Calculations on a free-standing (001) film of 2 cation layers cut from polar orthorhombic (Pca21) Hf0.5Zr0.5O2 (polar axis c, Hf and Zr in alternate planes, with 2 × (O replaced by 2 F) on each face per 26 Å² cell, faces named by its polarization as cut) with HSE06 on r²SCAN+rVV10 geometries (remark: not checked against measurements; the film left that phase as it relaxed, and what it became depends on the search) yield an area-normalized excess energy ΔE/2A (average of both faces, relative to the crystal and free HF and H2O at 0 K) of -1.462 J/m², an E_form referenced to monoclinic P21/c bulk and free molecular HF and H2O at 0 K of -1139.4 meV per cation and an E_vac(P+ face) − E_vac(P− face) of 0.00 eV.

Calculations on an unsupported 6-cation-layer ZrO2 (001) slab cleaved from the centrosymmetric orthorhombic Pbcn phase (indexed on a 5.0 × 5.6 × 5.2 Å cell, bare) with PBEsol on r²SCAN+rVV10 geometries (remark: not checked against measurements; the Pbcn crystal isn't quite a minimum; the film left that phase as it relaxed, and what it became depends on the search) yield a slab energy in excess of the bulk crystal divided by the total area of both surfaces of 1.339 J/m², a total energy relative to the bulk m-phase (P21/c) of 552.7 meV per cation and a size of the vacuum-level shift from one face to the other of 0.00 eV.

Calculations on a free-standing (100) film of 2 cation layers cut from non-polar orthorhombic (Pbcn) HfO2 (indexed on a 4.9 × 5.7 × 5.2 Å cell, bare) with one-shot HSE06 on r²SCAN+rVV10 orbitals and geometries (remark: not checked against measurements; the film left that phase as it relaxed, and what it became depends on the search) yield a slab energy in excess of the bulk crystal divided by the total area of both surfaces of 1.248 J/m² and a total energy relative to the bulk m-phase (P21/c) of 1222.7 meV per cation.